First-principles data

TiNbCr$_{2}$N$_{4}$ (space group Pmm2), pressure: 4.5 GPa
functional: HSE06 hybrid DFT
remark: doubtful
magnetic moment: 0.4 μB per atom

RhCo$_{6}$Pt (space group P$\bar{6}$m2)
functional: LAK
magnetic moment: 1.6 μB per atom

AlCo$_{3}$ (space group Pm$\bar{3}$m), parallel spins
functional: WC
magnetic moment: 0.9 μB per atom

ordered NbCo$_{2}$Al$_{0.5}$Ga$_{0.5}$ (space group P4/mmm), P4/mmm atomic arrangement with 100% mixed pairs
functional: r2SCAN meta-GGA
magnetic moment: 0.5 μB per atom

ordered Mg$_{1.5}$Zn$_{0.5}$VO$_{4}$ (space group R$\bar{3}$m), ε_[0001] = +1.2%, uniaxial
functional: r2SCAN meta-GGA
magnetic moment: 0.1 μB per atom

Ca$_{2}$RuO$_{4}$ (space group Cmce), pressure: 16 GPa
functional: r2SCAN meta-GGA
magnetic moment: 0.3 μB per atom

CoNi5 (space group C2/m), +2% biaxial strain in the (001) plane
functional: r2SCAN-L
magnetic moment: 0.8 μB per atom

LaMnO3 (space group Pnma)
functional: HSE06 hybrid DFT
magnetic moment: 0.8 μB per atom

V$_{8}$CrFe$_{3}$ (space group C2/m)
functional: GGA-PBEsol
magnetic moment: 0.1 μB per atom

MgMnMo$_{2}$O$_{8}$ (space group P2), under biaxial strain of +1% in the (010) plane
functional: mTASK
magnetic moment: 0.4 μB per atom

CdCl2-type CoCl$_{2}$ (space group R$\bar{3}$m)
functional: optB88-vdW
magnetic moment: 1.0 μB per atom

CoAgCu$_{3}$ (space group R3m)
functional: GGA-PBEsol
magnetic moment: 0.3 μB per atom

Co7Ni3 (space group C2/m)
functional: r2SCAN meta-GGA
magnetic moment: 1.5 μB per atom

γ′-Ni$_{3}$Al (space group Pm$\bar{3}$m), under biaxial strain of -2% in the (001) plane
functional: GGA-PBEsol
magnetic moment: 0.2 μB per atom
measured: unstrained Ni3Al (Pm-3m): saturation moment per atom 0.0563 μB (magnetization measurement)

ordered MoReS$_{1.5}$Te$_{2.5}$ (space group P3m1), pressure: 2 GPa
functional: GGA-PBEsol
magnetic moment: 0.0 μB per atom

Gd$_{2}$CN$_{2}$O$_{2}$ (space group P$\bar{3}$m1), under biaxial strain of -1.6% in the (0001) plane
functional: vdW-DF2
magnetic moment: 2.0 μB per atom